{"compound": "Bi₃SbTe₆", "space_group": "R-3m", "system": "substitutional Sn on the Te site, an ordered alloy, on the 6c site with 3 Bi neighbours at a mean 3.07 Å, with the pure elements as reservoirs", "method": "rev-vdW-DF2 with HSE06 band edges", "remark": "not checked against measurements", "defect formation enthalpy with the Fermi energy at midgap [eV]": 1.10, "preferred defect charge q with the electron chemical potential at mid-gap [e]": -2}
{"compound": "zinc-blende CdTe", "space_group": "F-43m", "system": "interstitial Na, with the pure elements as reservoirs", "method": "r²SCAN+rVV10 with HSE06 band edges", "remark": "a lower state may be missing; not checked against measurements", "defect formation enthalpy with the Fermi energy at midgap [eV]": -1.05, "preferred defect charge q with the electron chemical potential at mid-gap [e]": 1}
{"compound": "BiSbTe3", "space_group": "P2/m", "system": "Ca on Bi's site, an ordered alloy, with the pure elements as reservoirs", "method": "rev-vdW-DF2 with HSE06 band edges", "remark": "an unsure finite-size correction; not checked against measurements", "defect formation enthalpy with the Fermi energy at midgap [eV]": -2.60, "preferred defect charge q with the electron chemical potential at mid-gap [e]": -1}
{"compound": "ordered In₀.₂₅Al₀.₇₅As", "space_group": "P-43m", "system": "substitutional Cu on the Al site, an ordered alloy, with the pure elements as reservoirs", "method": "HSE06", "remark": "not checked against measurements", "defect formation enthalpy with the Fermi energy at midgap [eV]": 2.08, "preferred defect charge q with the electron chemical potential at mid-gap [e]": -2, "energy of formation for net charge 0 with the electron chemical potential at the VBM [eV]": 2.75, "energy of formation for net charge -1 with the electron chemical potential at the VBM [eV]": 3.25, "energy of formation for net charge -2 with the electron chemical potential at the VBM [eV]": 4.23}
{"compound": "rock-salt PbSe", "space_group": "Fm-3m", "system": "K interstitial defect, with the pure elements as reservoirs", "method": "r²SCAN+rVV10 with HSE06 band edges", "remark": "a lower state may be missing; the guest may have taken a host atom's site; not checked against measurements", "defect formation enthalpy with the Fermi energy at midgap [eV]": 0.50, "preferred defect charge q with the electron chemical potential at mid-gap [e]": 1}
{"compound": "tellurantimony (Sb₂Te₃)", "system": "substitutional Sr on the Sb site, with the pure elements as reservoirs", "method": "HSE06", "remark": "an unsure finite-size correction; not checked against measurements", "defect formation enthalpy with the Fermi energy at midgap [eV]": -3.25, "preferred defect charge q with the electron chemical potential at mid-gap [e]": -1, "energy of formation for net charge -1 with the electron chemical potential at the VBM [eV]": -3.01}
{"compound": "ordered ZnSe₀.₂₅S₀.₇₅", "space_group": "P-43m", "system": "substitutional Al on the Zn site, an ordered alloy, with the pure elements as reservoirs", "method": "HSE06", "remark": "not checked against measurements", "defect formation enthalpy with the Fermi energy at midgap [eV]": -0.54, "preferred defect charge q with the electron chemical potential at mid-gap [e]": 1, "energy of formation for net charge +1 with the electron chemical potential at the VBM [eV]": -2.06}
{"compound": "ordered Mg₀.₅Zn₀.₅O", "space_group": "Pmc2₁", "system": "substitutional Na on the Mg site, an ordered alloy, with the pure elements as reservoirs", "method": "HSE06", "remark": "not checked against measurements", "defect formation enthalpy with the Fermi energy at midgap [eV]": 4.01, "preferred defect charge q with the electron chemical potential at mid-gap [e]": -1, "energy of formation for net charge +1 with the electron chemical potential at the VBM [eV]": 5.08, "energy of formation for net charge 0 with the electron chemical potential at the VBM [eV]": 5.25, "energy of formation for net charge -1 with the electron chemical potential at the VBM [eV]": 5.94}
{"compound": "ordered Ga₀.₂₅Al₀.₇₅P", "space_group": "P-43m", "system": "substitutional Ce on the Al site, an ordered alloy, with the pure elements as reservoirs", "method": "r²SCAN with HSE06 band edges", "remark": "not checked against measurements", "defect formation enthalpy with the Fermi energy at midgap [eV]": 0.83, "preferred defect charge q with the electron chemical potential at mid-gap [e]": 0.00}
{"compound": "zinc tin oxide Zn₂SnO₄", "space_group": "P4₁22", "system": "substitutional Zr on the Zn site, on the 4a site with 6 O neighbours at a mean 2.13 Å, with the pure elements as reservoirs", "method": "HSE06", "remark": "a hybrid suits this metal reservoir poorly; not checked against measurements", "defect formation enthalpy with the Fermi energy at midgap [eV]": -6.22, "preferred defect charge q with the electron chemical potential at mid-gap [e]": 2, "energy of formation for net charge +2 with the electron chemical potential at the VBM [eV]": -9.54}
{"compound": "ordered Ga₀.₇₅Al₀.₂₅P", "space_group": "P-43m", "system": "Fe interstitial defect, an ordered alloy, with the pure elements as reservoirs", "method": "HSE06", "remark": "a lower state may be missing; a hybrid suits this metal reservoir poorly; not checked against measurements", "defect formation enthalpy with the Fermi energy at midgap [eV]": 1.86, "preferred defect charge q with the electron chemical potential at mid-gap [e]": 1, "energy of formation for net charge +2 with the electron chemical potential at the VBM [eV]": 0.18, "energy of formation for net charge +1 with the electron chemical potential at the VBM [eV]": 0.71, "energy of formation for net charge 0 with the electron chemical potential at the VBM [eV]": 2.54}
{"compound": "ordered Mg₀.₁₂₅Zn₀.₈₇₅Se", "space_group": "F-43m", "system": "substitutional K on the Mg site, an ordered alloy, with the pure elements as reservoirs", "method": "rev-vdW-DF2 with HSE06 band edges", "remark": "not converged with the cell's size; not checked against measurements", "defect formation enthalpy with the Fermi energy at midgap [eV]": 2.77, "preferred defect charge q with the electron chemical potential at mid-gap [e]": -1}
{"compound": "sphalerite (ZnS)", "system": "substitutional Te on the S site, with the pure elements as reservoirs", "method": "HSE06", "remark": "not checked against measurements", "defect formation enthalpy with the Fermi energy at midgap [eV]": 1.37, "preferred defect charge q with the electron chemical potential at mid-gap [e]": 0.00, "energy of formation for net charge +1 with the electron chemical potential at the VBM [eV]": 1.31, "energy of formation for net charge 0 with the electron chemical potential at the VBM [eV]": 1.37}